r2SCAN run on VO (I-4m2) (remark: doubtful) finished: electronic DOS in a window of about ±0.4 eV centered on the Fermi energy = 0.427 states/eV per atom